Calculated properties

formula	space group	method	min. optical phonon freq. at Γ (imag. as negative) [cm⁻¹]
GaAlSe3	Cmc21	rVV10	44.34